{"compound": "RuIr5", "space_group": "Cmmm", "system": "+3% biaxial strain in the (001) plane", "method": "DFT (r2SCAN)", "density of states within about 0.2 eV of the Fermi level [states/eV per atom]": 0.895, "energy relative to the unstrained cell [meV/atom]": 48.49, "mean in-plane stress, positive in tension [GPa]": 17.49}
{"compound": "CoNi5", "space_group": "Cmmm", "system": "on the lattice of CoCu5", "method": "r2SCAN+rVV10", "density of states within about 0.2 eV of the Fermi level [states/eV per atom]": 1.095, "spin polarisation near the Fermi level [%]": -73.13, "largest spin moment on one atom [μB]": 2.122}
{"compound": "Hf2RuRh", "space_group": "P4/mmm, #123", "method": "DFT-PBEsol", "density of states within about 0.2 eV of the Fermi level [states/eV per atom]": 0.687, "mean Fermi velocity [10⁵ m/s]": 4.181, "shear modulus (Hill average) [GPa]": 63.20, "Young's modulus (Hill average) [GPa]": 171.8, "elastic constant C11 [GPa]": 282.4, "elastic constant C12 [GPa]": 156.2}
{"compound": "TaPd", "space_group": "P4/nmm", "method": "MS-PBEl", "density of states within about 0.2 eV of the Fermi level [states/eV per atom]": 0.502, "mean Fermi velocity [10⁵ m/s]": 4.782}
{"compound": "La2Ag3AuSi4", "space_group": "C222, #21", "system": "1.5 GPa", "method": "DFT (r2SCAN)", "density of states within about 0.2 eV of the Fermi level [states/eV per atom]": 0.236}
{"compound": "ordered GaP0.5Sb0.5", "space_group": "R3m, #160", "system": "uniaxial [0001] strain of -1.2%", "method": "DFT (LDA)", "density of states within about 0.2 eV of the Fermi level [states/eV per atom]": 0.043}
{"compound": "Mg3Ti2Ru", "space_group": "P4/mmm, #123", "system": "at the lattice parameters of Mg3Sc2Ru", "method": "hybrid DFT (HSE06)", "density of states within about 0.2 eV of the Fermi level [states/eV per atom]": 0.804}
{"compound": "ordered C2Si0.5Ge2.5", "space_group": "Cm, #8", "method": "hybrid DFT (HSE06)", "density of states within about 0.2 eV of the Fermi level [states/eV per atom]": 0.066}